Computed values

Q: What does OFR2 give for SnPtS4 [P-3m1]?
A: The conduction-band effective mass is 0.46 mₑ.

Task: estimate the PBEsol result for K2InBiI4Br2 [P1].
Answer: conduction-band effective mass 0.24 mₑ

Q: What does GFN1-xTB (tight binding) give for PbSi5C6 [Pmm2]?
A: The conduction-band effective mass is 0.40 mₑ.

Task: estimate the PBEsol result for LiZnPO4 [I-4].
Answer: conduction-band effective mass 0.53 mₑ

Task: estimate the r2SCAN result for aluminum niobate [F-43m].
Answer: conduction-band effective mass 2.38 mₑ

Q: What does r2SCAN give for Lu2HfO5 [C2/c] (remark: doubtful: two programs disagree under PBEsol)?
A: The conduction-band effective mass is 1.68 mₑ.

Task: estimate the LDA result for ordered Cd0.5Zn0.5S0.25Te0.75 [Pmm2].
Answer: conduction-band effective mass 0.07 mₑ

Task: estimate the TASK result for Pb2CdS2Se [P-3m1].
Answer: conduction-band effective mass 0.27 mₑ

Q: What does PBEsol give for ZnHfN2 [I-42d]?
A: The conduction-band effective mass is 0.60 mₑ.

Task: estimate the PBEsol result for Zn2InPN4 [I-4].
Answer: conduction-band effective mass 0.25 mₑ

Task: estimate the r2SCAN+D4 result for Te2As2S [R-3m].
Answer: conduction-band effective mass 0.11 mₑ

Task: estimate the MS0 result for KTl2InF4 [Pm].
Answer: conduction-band effective mass 0.61 mₑ

Task: estimate the HISS+SOC result for SrAg2GeS4 [I222].
Answer: conduction-band effective mass 0.24 mₑ

Task: estimate the LDA (VWN) result for ordered Ba0.8Ca0.2Se [I4/mmm] (remark: doubtful).
Answer: conduction-band effective mass 0.42 mₑ

Q: What does HSE06+D3(BJ) give for ScGeTe3 [P-31m]?
A: The conduction-band effective mass is 0.42 mₑ.

Q: What does PBEsol give for ordered Cd0.125Hg0.125Zn0.75S [P3m1]?
A: The conduction-band effective mass is 0.16 mₑ.